First-principles data

trigonal CaF6NaPu in P3, no. 143 | HSE06 | calculated Eg^dir: 3.64 eV
rhombohedral AcO12Sb5 in R-3m, no. 166 | r2SCAN | calculated Eg^dir: 4.00 eV | calculated band-gap energy (incl. SOC): 3.84 eV
monoclinic Cl6NaNpTl2 in C2/m, no. 12 | r²SCAN+U | calculated Eg^dir: 2.55 eV | calculated band-gap energy (incl. SOC): 1.90 eV
triclinic C17H16O4 in P1, no. 1 | HSE06 | calculated Eg^dir: 4.12 eV | calculated band-gap energy (incl. SOC): 3.98 eV
tetragonal Cs3F6Gd in I4/m, no. 87 | HSE06 | calculated Eg^dir: 7.79 eV
monoclinic B10CdLa2O19 in C2, no. 5 | HSE06 | calculated Eg^dir: 6.66 eV | calculated band-gap energy (incl. SOC): 6.64 eV
monoclinic BrI5Li6 in C2/m, no. 12 | HSE06 | calculated Eg^dir: 5.17 eV | calculated band-gap energy (incl. SOC): 4.80 eV | calculated smallest direct gap including spin–orbit coupling (SOC): 4.80 eV
CuVO3F in P-1 | HSE06 | calculated Eg^dir: 3.65 eV
triclinic Cl8CrCu2K in P-1, no. 2 | HSE06 | calculated Eg^dir: 2.74 eV
monoclinic CeNa3Se6Ti2 in C2/m, no. 12 | HSE06 | calculated Eg^dir: 1.80 eV
cubic F6Fr2NaRu in Fm-3m, no. 225 | HSE06 | calculated Eg^dir: 2.66 eV
Rb2Se in Pnma | HSE06 | calculated Eg^dir: 2.74 eV | calculated band-gap energy (incl. SOC): 2.69 eV
triclinic N2OZr2 in P1, no. 1 | HSE06 | calculated Eg^dir: 2.88 eV | calculated band-gap energy (incl. SOC): 2.74 eV
gamma-K5Mo4O16Yb | HSE06 | calculated Eg^dir: 4.67 eV
triclinic Cs2Cu2Sb2Se5 in P-1, no. 2 | HSE06 | calculated Eg^dir: 1.68 eV | calculated band-gap energy (incl. SOC): 1.60 eV | calculated smallest direct gap including spin–orbit coupling (SOC): 1.65 eV
trigonal Al2O7Rb2Sb2 in P-3m1, no. 164 | HSE06 | calculated Eg^dir: 4.82 eV | calculated band-gap energy (incl. SOC): 4.64 eV | calculated smallest direct gap including spin–orbit coupling (SOC): 4.81 eV